DFT results

compound, symmetry, method, cell volume per atom [Å3/atom]
Hf2Ta2NbCN4, Cm, DFT (PBEsol), 11.0